Calculated properties

Compound; Case; Method; Remark; Defect-induced Si 2p BE shift in the initial-state approximation (one atom, 1.6 Å from the defect center) [eV]; Defect-induced Si 2p BE shift in the initial-state approximation (one atom, 1.7 Å from the defect center) [eV]; Defect-induced O 1s BE shift in the initial-state approximation (one atom, 2.3 Å from the defect center) [eV]; Defect-induced Si 2p BE shift in the initial-state approximation (one atom, 2.5 Å from the defect center) [eV]; Defect-induced O 1s BE shift in the initial-state approximation (one atom, 2.7 Å from the defect center) [eV]; Defect-induced Si 2p BE shift in the initial-state approximation (one atom, 3.0 Å from the defect center) [eV]
SiO2 film on the Si(001) substrate in model 2; "interstitial H (charge +1; 1.9 Å into the Si from the interface; nearest its centre are H at 0.0 Å, Si at 1.6 Å and Si at 1.7 Å) in a stack"; PBEsol on HSE06 geometries; "atoms' shifts narrowly missed their lab check; one small model of the interface"; 0.99; 1.26; 0.73; 0.53; 0.83; 0.41